Calculated properties

Formula & Case & Theory & Remark & Transition level above valence band (-1/-2) [eV] & Transition level below conduction band (-1/-2) [eV] \\
\hline
cubic zinc telluride & Mo$_{\mathrm{Zn}}$ & r2SCAN+rVV10 with HSE06 band edges & spin-orbit coupling matters here, and is left out; less sure for a partly filled d or f shell; a charge may not be stable & 2.29 & 0.04 \\